Calculated properties

r2SCAN+rVV10 gives the band of the B-O stretch of O bonded to B and Si (mixed with the symmetric B-O stretch of OH bonded to B; one mode per cell) at the reacting site before the step B-O-H* + Hf(NMe2)4 → B-O-Hf(NMe2)3* + HNMe2 (earlier: BCl3 binds at O-H and loses Cl as HCl, then H2O replaces the grafted group's Cl with OH, releasing HCl (twice)) on α-cristobalite SiO2(101) with 4.9 single silanols per nm² (1.6 nm² cell) a mean bond distance of the stretching bonds of 1.356 Å, a Cartesian interatomic force constant along the bond of 29.8 eV/Å² and a weight of the assigned motion in the band of 67 %.

rev-vdW-DF2 gives the band of the Ge-Si stretch of SiH3 bonded to Ge (one mode per cell) at the reacting site after the step SiH4(g) → SiH3* + H* (at neighbouring atoms of two dimers in one row (bare Si and bare Ge)) on pristine Si(001)(2×1) (2.4 nm² cell) (remark: the product may have lower forms) a mean bond distance of the stretching bonds of 2.387 Å.

rev-vdW-DF2 predicts that the band of the O-Zn stretch of Zn bonded to two O (mixed with the In-O stretch of O bonded to Ga, In and Zn; one mode per cell) at the reacting site after the step O-H* + O-ZnEt* → (O)2Zn* + C2H6 (earlier: ZnEt2 binds at O-H and loses Et as C2H6) on amorphous InGaZnO4 with 6.9 OH/nm² (1.2 nm² cell) (remark: one small patch, and a learned potential made the glass; the product may have lower forms) has a mean bond distance of the stretching bonds of 1.827 Å.